At the r²SCAN+rVV10 level, Hf(OEt)4 adsorbed on bare Mo(110) (coverage 0.65 per nm², intact) shows a net QTAIM charge of the adsorbate of -0.48 e and a work function change upon adsorption of -1.09 eV.
According to PBEsol on rescaled r²SCAN geometries (VASP), interstitial Cu at the extrinsic stacking fault on (111) in gallium monoarsenide (space group #216) (charge +1, relative to its lowest site in the bulk on the polar fault's lower-energy side) (remark: not checked against measurements; uncertain by about 0.005 eV from the potential step across the fault) has a site energy at 1.8 Å from the fault center toward the anion face, next to 3 As and 3 Ga of 0.000 eV.
At the r²SCAN+rVV10 level, AlN with dual cation substitution by Ca (4.17%) and Ti (4.17%) in the layered-hexagonal (h-BN-type) phase, layers held planar (stress-free, one quasi-random Al44Ca2Ti2N48 cell) shows a cell volume per cation of 20.01 Å3 and an axial ratio c/a of 1.256.
According to ωB97M-V without VV10//ωB97X-D3(BJ), gaseous AlMeF2 (name: difluoro(methyl)aluminium) (remark: not checked against measurements) has a static isotropic electronic polarizability α_iso of 5.29 Å3.
According to r²SCAN+rVV10 on rescaled rev-vdW-DF2 geometries, substitutional In on the Si site 3.1 Å below the Ni-terminated δ-Ni2Si(100) surface (axes b < a < c) (remark: the same calculation in rev-vdW-DF2 missed its lab check on pure metals; the clean slab may be magnetic) has a formation energy of substitutional In at the Si site relative to InH3(g) − 3/2 H2(g) and Si(s) of 0.10 eV.
At the rev-vdW-DF2 level, S in place of one W atom in the top plane of the W(100) surface (S relaxes off the site) (remark: metastable, as the impurity lies over 1 eV lower away from the site) shows a S height above the topmost atoms of the clean surface of 0.48 Å, an off-site relaxation distance of sulfur of 1.47 Å, a d_min(S–W) of 2.39 Å, a net charge on sulfur (Bader partitioning) of -0.81 e and a largest shift in a host atom's position of 0.40 Å.
At the rev-vdW-DF2//r²SCAN+rVV10 level, the reaction Mo(MeCp)(CO)2(NO) → Mo(MeCp)(CO)(NO)* + CO (Mo(MeCp)(CO)2(NO) = dicarbonyl(methylcyclopentadienyl)(nitrosyl)molybdenum) at a full inhibitor layer of (dimethylamino)trimethylsilane (bound by SiMe3(NMe2) + H* → SiC3H9* + C2H7N; 2.7 per nm²) on amorphous Al2O3 with 7.2 OH per nm² (1.11 nm² cell) (remark: not checked against measurements; an unconfirmed saddle; one patch of a glass that a learned potential made; the slab has a lower form) shows a ΔE‡ relative to the separated reactants of 2.24 eV, a ΔE‡ (from the adsorbed state) of 2.89 eV and a change in transition-state energy due to the inhibitor (inhibited − uninhibited, most favorable site on each) of 1.90 eV.
At the r²SCAN+rVV10 level, 4H-SiC(0001), with one H on each top Si atom, after adsorbing 4.1 HF per nm² (0.98 nm² cell) (remark: a rebuilt layer, which a real surface needn't reach; on the hexagonally stacked one of this polytype's two terraces) shows a mean QTAIM (Bader) atomic charge of added F bonded to 1 Si of -0.87 e and a r(F-Si), average bond length for added F atoms bonded to 1 Si of 1.587 Å.
According to HSE06 hybrid DFT, aluminum incorporated on the tin sublattice (AlSn) in rutile tin(IV) oxide (in its lowest form at each charge) (remark: the supercell may bias an open shell's anisotropy; not checked against measurements) has a biaxial strain coefficient of the formation energy ((001) plane, tensile strain positive) in charge state +1, Fermi energy at the valence-band maximum of 60 meV/%, a dE_f/dε for uniaxial stress ∥ [100] (ε > 0 in tension, q = +1, EF = E_VBM, min. over orientations) of 9 meV/% and a max. dE_f/dε over orientations (uniaxial stress ∥ [100], tensile ε > 0, q = +1, EF = E_VBM) of 16 meV/%.
According to PBEsol on rescaled r²SCAN geometries, O trapped at a vacancy of Al in TiAlN2 (space group #141) (O next to 2 Al and 3 Ti and 1 N, host N displaced off the lattice sites, including the vacancy's formation, O taken from H2O with release of H2, removed Al referred to the pure element) (remark: not checked against measurements; a site further from the vacancy may bind it more) has a heat of solution without zero-point correction of 4.81 eV and an energy of solution corrected for zero-point vibrations using r2SCAN frequencies of 4.61 eV.
At the harmonic transition-state theory on r²SCAN+rVV10//rev-vdW-DF2 level, the decomposition of surface-bound CH3N to surface-bound CH2N and hydrogen adatom on Ru(10-15) (remark: the same calculation in rev-vdW-DF2 missed its lab check on barriers) shows a log₁₀ of the forward rate constant kf (s⁻¹) at 200 °C of 8.1, a log₁₀ of the forward rate constant kf (s⁻¹) at 300 °C of 8.9, a log₁₀ of the forward rate constant kf (s⁻¹) at 400 °C of 9.5 and a log10 of the reverse reaction rate per site in s⁻¹ at unit coverages and 300 °C of 4.3.
According to ωB97M-V//ωB97X-D3(BJ), the gas-phase dissociation BCl2(dmp) → BCl2 + dmp (dmp: 3-dimethylaminopropyl) (remark: not checked against measurements) has an energy required to break the bond at T = 0 K of 5.50 eV.
According to RPBE//rev-vdW-DF2, the reaction NH* + O* → OH* + N* on N-terminated ε-TaN(10-11) (remark: a much lower path may exist) has an activation energy relative to the separately adsorbed reactants of 2.14 eV.
According to TASK, interstitial H near the interface of SiO2 on Si(110) (7.7 Å into the Si from interface 1, bonded to 2 Si at charge +1, bonded to 1 Si at charge -1) (remark: one site in one model; the same calculation in HSE06 missed its lab check) has a thermodynamic charge-state transition energy (+1/-1) from the top of the silicon valence band of 0.63 eV.
At the optB88-vdW//r²SCAN+rVV10 level, the reaction Si-H* + MoCl5 → Si-MoCl4* + HCl on H-passivated Si(100)-2×1 with each dimer atom bonded to one H (1.18 nm² cell) (remark: r2SCAN+rVV10 missed its lab check on barriers) shows a ΔE‡ (from the adsorbed state) of 0.84 eV and a ΔE‡ relative to the separated reactants of -0.05 eV.
At the r²SCAN + Boltzmann transport with a constant mean free path level, ScNi (space group #221) (r2SCAN structure) (remark: this method missed its lab check) shows a weak-field ordinary Hall coefficient at 295 K of -0.415 ×10⁻¹⁰ m³/C.
According to r2SCAN meta-GGA, an O atom (bonded to 1 In, 2 Ga and 1 Zn; 3.33 Å from the defect) at an O vacancy holding one H (charge -1; as H on metal; the missing O was bonded to 2 In, 1 Ga and 1 Zn; nearest metals Zn at 1.9 Å, In at 2.0 Å, In at 2.5 Å, Ga at 2.6 Å and Zn at 3.2 Å) in amorphous indium gallium zinc oxide with an atomic ratio of In:Ga:Zn = 2:1:2 (remark: such values missed their lab check; a learned potential made the glass; metals trap two of the electrons, and in HSE06 such forms are almost never as stable as charge +1) has a ¹⁷O quadrupolar coupling constant C_Q of -3.56 MHz and a ηQ of 0.51.
According to r2SCAN meta-GGA, an H atom (neighbours Ga at 1.72 Å (which has 4 O), In at 2.13 Å (5 O); nearest O at 2.44 and 2.61 Å) at an O vacancy holding two H (charge 0; as two H on metals; the missing O was bonded to 2 In, 1 Ga and 1 Zn; nearest metals Ga at 2.0 Å, In at 2.4 Å, Zn at 2.4 Å, In at 2.5 Å and In at 3.2 Å) in amorphous indium gallium zinc oxide with an atomic ratio of In:Ga:Zn = 4:1:1 (remark: such values missed their lab check, which had only other elements; a learned potential made the glass) has a ²H quadrupole coupling constant C_Q of 0.035 MHz and a ηQ of 0.77.
At the ωB97M-V//ωB97X-D3(BJ) level, the gas-phase dissociation MnCp(OH)⁻ → Mn(OH) + Cp⁻ (remark: not checked against measurements) shows a ΔE_diss(0 K) of 1.95 eV.
At the r2SCAN meta-GGA level, polar orthorhombic (Pca21) HfO2 with Ca on 3.12% of the cation sites and compensating vacancies on 1.56% of the O sites ((001) film at 0% biaxial strain, one quasi-random Hf31CaO63 cell, single domain, axis 1 the long one and 3 along the polarization as counted from fluorite) (remark: not checked against measurements) shows an elastic stiffness C44 of 92 GPa, an elastic stiffness C55 of 85 GPa and an elastic stiffness C66 of 124 GPa.
At the PBEsol ΔSCF on r²SCAN geometries level, a phosphorus-vacancy complex (VGe–PGe) in diamond-cubic germanium (at the measured lattice, charge -1, atom: Ge with 1 P at 2.38 Å and 3 Ge at 2.45 to 2.48 Å, 2.4 Å from the defect) (remark: such values missed their lab check; the ground state's spin is unsure; one k-point can split like atoms by about 0.3 eV) shows a Ge 2p core-electron binding energy shift (ΔCEBE) relative to the pristine lattice of -0.02 eV.
At the DD-PBE0 on HSE06 geometries level, Zn on Ga's site in β-Ga2O3 (space group C2/m) (charge 0, spin 1/2, on the Ga site with 4 O at a mean 1.84 Å, about Cs symmetry, nucleus: Ga with 6 O at 1.88 to 2.10 Å, 4.35 Å from the atom with the most spin, mean of 2 alike) (remark: the isotropic part lacks core polarization) shows an isotropic hyperfine parameter a(⁶⁹Ga) of -3.19 MHz and a b(⁶⁹Ga) (axial hf term, A∥ = a + 2b) of 0.26 MHz.
At the rev-vdW-DF2 level, loss of one O atom from adsorbed HCHO to the surface, forming CH2* and O*, on Si-terminated CoSi2(111) (remark: this method missed its lab check) shows an activation barrier relative to the adsorbed reactant of 0.53 eV and an ETS relative to the gas-phase reactant of -0.69 eV.
At the r²SCAN+rVV10//rev-vdW-DF2 level, the decomposition of adsorbed SiClOH to adsorbed SiOH and adsorbed Cl on the silicon-terminated (10-11) face of hexagonal MoSi2 (remark: the same calculation in rev-vdW-DF2 missed its lab check) shows an activation barrier relative to the adsorbed reactant of 0.50 eV.